Computed values

Within HSE, TiHfCAs (#187) is found to have a theoretical band gap of 0.00 eV.
Within r²SCAN, W₃MoS₄Te₄ (#156) ((0001) biaxial strain, ε = -2%) is found to have a theoretical band gap of 0.00 eV.
Within HSE, Mo₆AlSn (#200) is found to have a theoretical band gap of 0.00 eV.
Within HSE, Mg₅PdSn (#123) is found to have a theoretical band gap of 0.00 eV.
Within DSH, CsInI₂ (#15) is found to have a theoretical band gap of 3.92 eV.
GaAl₃P₂As₂ (#25) (under an applied pressure of 3 GPa) was studied in r²SCAN50, where its theoretical band gap equals 4.10 eV.
Be2PN3 (Cmc21) (+0.75% uniaxial strain along [001]) was studied in HISS, where its theoretical band gap equals 7.08 eV.
Within HISS, Ba₂GaNbO₆ (#225) ((111) biaxial strain, ε = -3%) is found to have a theoretical band gap of 5.55 eV.
Within r²SCAN50, ZnTiF₆ (#225) is found to have a theoretical band gap of 10.94 eV.
Mg5Sn3Se8 (R-3m) was studied in sX-LDA, where its theoretical band gap equals 0.43 eV.
LuCoBN (P4/nmm) (on the lattice of YCoBN) was studied in HSE, where its theoretical band gap equals 0.00 eV.
MgBeGe₂P₄ (#82) (-3.6% biaxial (001) strain at constant perpendicular cell length) was studied in HSE, where its theoretical band gap equals 1.75 eV.